When a N dopant on an O site adjacent to a Mg dopant on a Zr site in monoclinic ZrO₂ is calculated with DFT-r2SCAN, the minimum energy found with respect to the nearest pair for charge -3 and defect–defect distance 4.63 Å is -0.34 eV and the minimum energy found with respect to the nearest pair for charge -3 and defect–defect distance 4.94 Å is -0.36 eV.
We ran DFT-r2SCAN on Al on Si's site next to O on C's site in 4H-SiC [P63mc] and found that its minimum energy found with respect to the nearest pair for charge +1 and defect–defect distance 3.61 Å is 1.01 eV.
We ran DFT-r2SCAN on a Zn dopant on a Ga site adjacent to a B dopant on a Ga site in wurtzite GaN [#186] and found that its minimum energy found with respect to the nearest pair for charge -1 and defect–defect distance 4.5 Å is 0.10 eV.
When a Si dopant on an Al site adjacent to a Mg dopant on an Al site in wurtzite AlN [#186] is calculated with DFT-r2SCAN, the minimum energy found with respect to the nearest pair for charge 0 and defect–defect distance 4.37 Å is 0.25 eV.
When a Ca dopant on a Hf site adjacent to a Ca dopant on a Hf site in monoclinic HfO₂ is calculated with DFT-r2SCAN, the minimum energy found with respect to the nearest pair for charge -4 and defect–defect distance 4.54 Å is -0.24 eV.